Simulation summary

Crystal, Symmetry, Theory, Calculated band gap [eV]
monoclinic OsAsPo, #14, HSE06, 1.24
wurtzite NH4F, -, HSE06, 7.81